PBEsol+D3(BJ) run on CsRb3TeSe (I212121) finished: calculated energy band gap = 1.83 eV
r²SCAN run on Na₃AgBr₃I (Pm3̄m) finished: average volume per atom = 27.4 A^3/atom
PBEsol run on cubic Hf₃N₄ (I4̄3d), -1.5% uniaxial deformation along [110] finished: lowest Γ-point phonon frequency excluding acoustic modes (imaginary reported as negative) = 101.4 1/cm
AM05 run on Pb₂ZnSeS₂ (C2/c) finished: calculated smallest direct gap = 0.900 eV
rev-vdW-DF2 run on Pb₄CGe₃ (P4̄m2), biaxially strained by -1.5% in the (001) plane finished: lowest Γ-point phonon frequency excluding acoustic modes (imaginary reported as negative) = 20.02 1/cm
r²SCAN run on CoCuAl₄ (R3̄m), at the lattice parameters of PtCuAl₄ finished: ρ(300 K) = 12.1 uOhm cm
HSE06+D3(BJ) run on CrIrSe (Cmcm), at the lattice parameters of CrIrTe finished: density of states N(E) averaged over approximately E_F ± 0.2 eV = 0.222 states/eV per atom
PBEsol run on Ga₂Se₂Te (I4₁md), +1% uniaxial deformation along [001] finished: calculated smallest direct gap = 1.684 eV
HSE06 run on Ba₄PtP (P2/m), biaxially strained by -0.5% in the (010) plane (remark: without LO-TO splitting) finished: ω_max(Γ) = 207 1/cm
HSE06 run on ScFeB₂O₆ (R3̄) (remark: not the ground state) finished: ΔE_f = -2.65 eV/atom
SevenNet-0 (machine-learned potential) run on CsTcF₆ (Fm3̄m) finished: average volume per atom = 29.8 A^3/atom
HSE06 run on Nb₆Mo (C2/m) finished: ΔE_f = -0.04 eV/atom
r²SCAN run on Au₂AgIn₂Sn (P4̄m2) finished: ΔE_f = -0.16 eV/atom
r²SCAN run on NaAgS (Cmme) finished: ΔE_f = -0.74 eV/atom
PBEsol run on Ca₂Pd (I4/mcm) finished: second-order elastic constant C33 = 63.44 GPa, second-order elastic constant C44 = 14.85 GPa, ħω_p (directional average) = 3.481 eV, intraband plasma energy for polarisation parallel to the basal plane = 3.128 eV, free-carrier plasma energy in the c direction = 4.096 eV, ⟨ρλ⟩ (orientational average) = 20.86 10⁻¹⁶ Ω m²
PBEsol run on LaLu₅Bi₂O₆ (Cm) (remark: doubtful: the cell and its end members may not have kept one structure) finished: mixing energy relative to La₃BiO₃ and Lu₃BiO₃ in the C2/m structure = 21.42 meV/atom